First-principles data

At the SevenNet-0 (machine-learned potential) level, HfFeIr6 (space group Fm-3m) (remark: not the ground state) shows a bulk modulus of 307 GPa.